Within DD-PBE0 on HSE06 geometries, Al on Si's site next to interstitial Cu in α-quartz SiO2 [P3221] (charge +1, spin 1/2, about C1 symmetry, nucleus: O with 2 Si at 1.63 to 1.64 Å, 2.62 Å from the atom with the most spin) is found to have an isotropic hyperfine interaction with the oxygen-17 nucleus of -9.85 MHz, an anisotropic ¹⁷O hyperfine coupling constant b (A∥ = a + 2b) of -2.06 MHz, a ¹⁷O quadrupole coupling constant of -5.03 MHz and a N↑ − N↓ in the atom's Voronoi cell of 0.009 electrons.